1. Zr2CaO5 (No. 14): an independent-particle absorption spectrum (r2SCAN, shifted to HSE06's gap) theoretical absorption onset offset E_onset − Eg 0.41 eV, birefringence value (Δn) at λ = 589 nm 0.034, n(589 nm) 2.15
2. PdNiCs4SbP3 (No. 44): r²SCAN atomic volume 33.6 Å^3/atom
3. M-gadolinium orthoniobate: Boltzmann equation in r2SCAN wave-like tunneling fraction of the lattice thermal conductivity at room temperature from the Boltzmann transport equation with r2SCAN 8.27 %, mean phonon Γ/ω (r2SCAN, 300 K) 2.4 %
4. GaPF6 (No. 148): the Bethe-Salpeter equation (on r2SCAN's bands) lowest singlet exciton binding energy from the Bethe–Salpeter equation 1.633 eV, energy separation from S1 to the first bright excitonic state 0.000 meV, E(first non-dark singlet) − E(S1) 0.000 meV, total oscillator strength density of the lowest-lying bright exciton 14.20 per nm³, polarization-maximized oscillator strength of the lowest bright excitonic transition 21.3 per nm³, E(S1) − E(T1) 2572.5 meV
5. Cu3CsSe2 (No. 12): r2SCAN+rVV10 calculated density 6.31 g/cm^3, decomposition energy ΔEd (compound minus competing phases) 30 meV/atom, cohesive energy Ec 3.62 eV/atom
6. (01-12) Ga4Co surface (No. 166), NM calculation: r²SCAN surface energy 1.06 J m-2
7. TiFeN2 (No. 166): r²SCAN calculated density 5.76 g/cm^3, decomposition energy ΔEd (compound minus competing phases) 61 meV/atom, cohesive energy Ec 5.73 eV/atom, total density of states (TDOS) at EF 0.28 per eV per atom
8. Zr3Ni2S6 (No. 146): r2SCAN+rVV10 atomic volume 18.2 Å^3/atom